According to r2SCAN+rVV10, a C atom (in a molecule with no bond to the surface; bonded to 3 H and C) of intact adsorbed acetic acid on amorphous SiO2 with 4.1 OH groups/nm² (adsorbate coverage of 0.69 per nm²) (remark: one small patch, and a learned potential made the glass; the surface is metastable, as it has a lower form) has a bond length C-H of 1.09 Å, a bond length C-C of 1.49 Å and a height above the adsorbate-free surface's top heavy atom of -0.7 Å.